Simulation summary

the reaction Al(Me-amd)(CH3)2* → Al(Me-amd)(CH3)* + CH3* on Ru(0001), Me-amd: N,N'-dimethylacetamidinate / rev-vdW-DF2 (remark: this method puts whole depositions too far uphill; a bond is so stretched that an adsorbate may be little more than its pieces) / reaction energy relative to isolated adsorbed species, without coadsorbate interactions -0.53 eV
NiSi in Pnma, randomly placed B atoms on Si sites, 6.2 per 100 lattice sites, or 12% of the Si sites, atoms at rest, averaged over directions / r2SCAN + Kubo-Greenwood on PBEsol geometries (remark: not checked against measurements; the extrapolation to zero broadening is over 20% unsure; a cell changed shape, which a film might not allow) / residual electrical resistivity 20.0 μΩ·cm / ratio of residual resistivity ρ_0 to defect content 3.2 μΩ cm per % of sites
tellurium-doped HfO2, monoclinic P21/c polymorph, 12.5% cation-site doping, fully relaxed, single Hf28Te4O64 SQS / DFT (LDA) (remark: not checked against measurements) / orientationally averaged ε_∞ 5.30
monoclinic HfO2, Mg at the Hf position (MgHf), spin-polarized, total moment 0 μB at charge state 0 and 1 μB at charge state -1 / HISS (remark: one charge is never the lowest (negative U); the carrier changes its orbital on the way; one vibration describes it poorly; the host also self-traps holes; such barriers missed their lab check, and real ones can be far lower) / classical hole-capture energy barrier from the crossing of the configuration-coordinate curves, initial charge -1 0.67 eV
diamond cubic Si, substitutional Cr (CrSi), spin-polarized, total moment 2 μB at charge state 0 and 3 μB at charge state -1 / DFT (r2SCAN) (remark: may be a broken-symmetry spin state; one charge would lose its carrier to a band; such values missed their lab check) / Franck–Condon energy E_FC in final charge state 0, from the ground-state geometry of initial charge state -1 0.14 eV / Huang–Rhys factor for lattice relaxation after the charge-state change -1 → 0, evaluated in charge state 0 8.7 / effective vibrational energy ħΩ of the charge 0 state along the 0/-1 configuration coordinate 16 meV / Franck–Condon energy E_FC in final charge state -1, from the ground-state geometry of initial charge state 0 0.09 eV / Huang–Rhys factor for lattice relaxation after the charge-state change 0 → -1, evaluated in charge state -1 6.0 / effective vibrational energy ħΩ of the charge -1 state along the 0/-1 configuration coordinate 15 meV
bare W(110), tetrakis(dimethylamido)hafnium adsorbed on a full inhibitor layer of chlorotrimethylsilane (bound by SiMe3Cl → SiC3H9* + Cl*; 2.0 per nm²), 1.48 nm² cell / r2SCAN+rVV10 (remark: the inhibitors move aside, over an unknown barrier) / closest-contact distance r_min from adsorbate H to inhibitor H 2.23 angstrom / height of the precursor Hf atom above the topmost heavy atom of the undisturbed layer 2.8 angstrom / Bader net charge of the adsorbate -0.01 e
gas-phase reaction LaMe3 + NH3 → LaMe2(NH2) + CH4 / PBE0-D3(BJ) (remark: not checked against measurements) / 298 K reaction enthalpy -115.6 kJ mol⁻¹ / reaction entropy at 298 K and 1 bar -6 J/(mol K)
LaOs4Sb12 in Im-3, r2SCAN-relaxed structure / r2SCAN + Boltzmann transport with a constant mean free path (remark: not checked against measurements) / [ρ(B) − ρ(0)]/ρ(0) (orbital, B ⊥ J, mean of three axes, Bλ = 100 T nm) 2.6 % / [ρ(B) − ρ(0)]/ρ(0) (orbital, B ⊥ J, mean of three axes, Bλ = 1000 T nm) 55 % / three-axis-averaged longitudinal orbital magnetoresistance at Bλ = 100 T·nm 1.3 % / three-axis-averaged longitudinal orbital magnetoresistance at Bλ = 1000 T·nm 24 %
reaction Ti(CH3CH(CH3)O)4(NH)* → Ti(CH3CH(CH3)OH)(CH3CH(CH3)O)3N* on N/Ti-terminated TiN(100) / r2SCAN+rVV10//rev-vdW-DF2 (remark: the same calculation in rev-vdW-DF2 missed its lab check) / energy barrier for the surface reaction from the adsorbed initial state 1.47 eV
7 at.% F-doped silica glass (SiOF) modeled as Si36F8O68, reaction Si-O + HCl → Si-Cl + H-O of one molecule with one Si-O bond, at a typical Si–O–Si linkage of 136°, breaking bond 1.6 Å, target Si bonded to 3 O and 1 F, leaving O to 2 Si / transition-state theory on r2SCAN+rVV10 (remark: not checked against measurements; the glass is a bond-switching model; may be several orders of magnitude too high; the highest of 2 saddles; no tunnelling or back reaction) / log10 of the reaction rate constant k in s⁻¹ at 25 °C, starting from the molecular precursor state beside the bond -0.7 / common logarithm of the rate per bond in s⁻¹ at sorption equilibrium with 1 bar of gas at 25 °C -23.2
gas-phase reaction CH3C(O)OH + Si(OCH3)(OSiH3)3 → Si(OH)(OSiH3)3 + CH3OC(CH3)O, second reactant: a molecular model of a methoxy group; surface modeled: silica / transition-state theory with Eckart tunneling on PW6B95-D3(BJ)//ωB97X-D3(BJ) (remark: not checked against measurements) / log₁₀[k_∞(100 °C)/(cm³ molec⁻¹ s⁻¹)] -50.4 / log₁₀[k_∞(200 °C)/(cm³ molec⁻¹ s⁻¹)] -43.2 / log₁₀[k_∞(300 °C)/(cm³ molec⁻¹ s⁻¹)] -38.5 / log₁₀[k_∞(400 °C)/(cm³ molec⁻¹ s⁻¹)] -35.1
gas-phase dissociative ionization e⁻ + ZnCl(hfac) → ZnCl + hfac⁺ (rearranged) + 2 e⁻, hfac: hexafluoroacetylacetonato / ωB97M-V//ωB97X-D3(BJ) (remark: not checked against measurements) / reaction threshold energy from thermochemistry at 0 K 14.23 eV
an interstitial O2 molecule in amorphous Ga-Zn oxide (Ga:Zn = 1:2), at a site beside a void where it rests at charge 0 as a triplet O2 molecule, with O bonded to no metal, and O bonded to no metal, Fermi level at the conduction band minimum, against O2 gas / DFT (r2SCAN) (remark: a learned potential made the glass; not checked against measurements, and a related check on crystals missed; without dispersion; one site in one model) / defect formation energy, q = 0 0.00 eV / defect formation energy, q = -1 -0.46 eV / defect formation energy, q = -2 -1.04 eV
non-defect O atom near the interface of a-InGaZnO4 with an a-Al2O3 overlayer, 6.6 Å into the amorphous InGaZnO4 from interface 2, total charge +1, reaction: O-H → H on another O, sought towards the channel's middle / HISS + transition-state theory with a kT/h prefactor (remark: one path at one site in one model; may include a change elsewhere in the stack; the products have a lower arrangement; not checked against measurements) / zero-point-corrected log10 of the reverse reaction rate in s⁻¹ at 125 °C 4.7 / zero-point-corrected log10 of the reverse reaction rate in s⁻¹ at 400 °C 8.3
Os2Al3 in I4/mmm, monocrystalline with (111) top facet, current flow along [1-10], zero surface specularity / r2SCAN + a Boltzmann size-effect model (remark: not checked against measurements; its bulk resistivity comes from a calculation that missed its lab check) / thin-film resistivity at 295 K and 5 nm thickness 26.0 μΩ·cm / thin-film resistivity at 295 K and 10 nm thickness 18.5 μΩ·cm / thin-film resistivity at 295 K and 20 nm thickness 14.3 μΩ·cm
gaseous Nb(NtBu)Cl2, name: (tert-butylimido)dichloroniobium / binary-encounter-Bethe (BEB) theory on Hartree-Fock orbitals with an ωB97M-V threshold (remark: not checked against measurements; Hartree-Fock's electronic state may differ from DFT's) / total EI cross section (10 eV) 0.200 Å² / total EI cross section (12 eV) 0.583 Å² / total EI cross section (15 eV) 2.57 Å² / total EI cross section (20 eV) 7.72 Å² / total EI cross section (30 eV) 14.9 Å² / total EI cross section (50 eV) 20.9 Å²
free-standing 2H-MoS2 monolayer with an adsorbed W atom / hybrid DFT (HSE06) / preferred charge state when the Fermi level lies at the middle of the band gap 0.00 e / highest stable charge state 1 e / lowest thermodynamically stable charge state -1 e
ZrGeSb in P4/nmm, r2SCAN-relaxed structure / r2SCAN + Boltzmann transport with a constant mean free path (remark: not checked against measurements) / [ρ(B) − ρ(0)]/ρ(0) (orbital, B ⊥ J, mean of three axes, Bλ = 100 T nm) 1.4 % / [ρ(B) − ρ(0)]/ρ(0) (orbital, B ⊥ J, mean of three axes, Bλ = 1000 T nm) 42 % / three-axis-averaged longitudinal orbital magnetoresistance at Bλ = 100 T·nm 0.62 % / three-axis-averaged longitudinal orbital magnetoresistance at Bλ = 1000 T·nm 15 %
amorphous InGaZnO4 (cooled at 3 K/ps), Ga atom (neighbours O at 1.87, 1.88, 1.89, 1.96 and 1.98 Å; nearest metal Zn at 2.82 Å; 4.97 Å from the defect) at an O vacancy (charge +1; the missing O was bonded to 2 Ga and 2 Zn; nearest metals Ga at 1.8 Å, Zn at 2.0 Å, Zn at 2.3 Å, Ga at 2.4 Å and Ga at 3.6 Å) / HSE06 on r2SCAN geometries (remark: not checked against measurements; a learned potential made the glass; this method's Ga and In couplings were 30 to 70% too small in two measured radicals; the isotropic part lacks core polarization; this form is never the stable one in HSE06) / Fermi contact term of the ⁶⁹Ga nucleus 58.8 MHz / principal ⁶⁹Ga hyperfine coupling constant of smallest magnitude 55.0 MHz / intermediate-magnitude principal value of the ⁶⁹Ga hyperfine tensor 55.5 MHz / ⁶⁹Ga hyperfine principal value (largest in magnitude) 65.8 MHz
clean Si(001)-(2×1) under −1.5% biaxial strain, reaction Sn (second layer) + Si (top layer) → Sn (top layer) + Si (second layer) (direct exchange between the top two layers; the two bonded atoms swap places directly, with no adatom or vacancy to help), 2.29 nm² surface cell / transition-state theory on HSE06-D3(BJ)//r2SCAN+rVV10 (remark: not checked against measurements; a bare dimer is flat rather than buckled in some state; a spin crossing wasn't calculated; a structure isn't fully relaxed; its electronic state is in doubt) / log10 of k in 1/s for the activated step at a temperature of 400 °C 6.1 / log10 of k in 1/s for the activated step at a temperature of 600 °C 7.7 / log10 of k in 1/s for the activated step at a temperature of 800 °C 8.8 / log10 of k in 1/s for the activated step at a temperature of 1000 °C 9.5
polar orthorhombic (Pca21) ZrO2 with Sm on 6.25% of the cation sites and compensating vacancies on 1.56% of the O sites, stress-free, one quasi-random Zr30Sm2O63 cell, uniform polarization reversal through the tetragonal structure / DFT (r2SCAN) (remark: not checked against measurements) / ferroelectric switching energy barrier 35.6 meV per formula unit / energy difference between the reversed and initial states at fixed dopant positions 23.6 meV per formula unit / switched charge density along c divided by two (P_s) 45.4 μC/cm2
thermal ALD process for RhAl with Rh(CH2CHCH2)3 as the first precursor and Al(C2H5)3 as the second reactant on Al- and Rh-co-terminated RhAl(110), doses: 10 Pa for 2 s then 100 Pa for 10 s, with 5 s purges / a mean-field microkinetic model on optB88-vdW//rev-vdW-DF2 (worse than guessing on published processes) (remark: this model missed its lab check; the model has no sink for the precursor's carbon, so any that stays limits growth; no growth of RhAl, with solid C favoured; that may be false, as this functional puts deposition too far uphill; not yet steady) / net Al gain per ALD cycle at a substrate temperature of 300 °C 0.0092 atoms/nm² / net Rh gain per ALD cycle at a substrate temperature of 300 °C 0.00 atoms/nm² / net Al gain per ALD cycle at a substrate temperature of 400 °C 0.026 atoms/nm² / net Rh gain per ALD cycle at a substrate temperature of 400 °C 0.00 atoms/nm²
O3 on Ir(111) with 1.9 preadsorbed MeCp ligands per nm², surface cell area 1.61 nm² / rev-vdW-DF2 (remark: includes a transfer of charge that depends on the cell, and is probably overstated; an adsorbed state may be short-lived; only a state on top of the layer, and a chemisorbed one may have been missed; it may split as it lands) / net adsorbate charge (Bader partitioning of the electron density) -0.55 e / ΔWF on adsorption 0.78 eV / highest harmonic vibrational frequency of the adsorbate 1009 1/cm
clean (111) facet of Cu, reaction [C4H9O3P]H* + RuO4 → [C4H9O3P]RuO3(OH)* at a full inhibitor layer of butylphosphonic acid (bound by BuPO3H2 → PC4H10O3* + ½ H2; 5.4 per nm²), less one molecule per cell,, 1.48 nm² supercell / rev-vdW-DF2//r2SCAN+rVV10 (remark: not checked against measurements; its electronic state is in doubt; the reference layer relaxed to a lower form; the top may be a constrained point on the way into the layer) / energy of the transition state with respect to the separated reactants 0.22 eV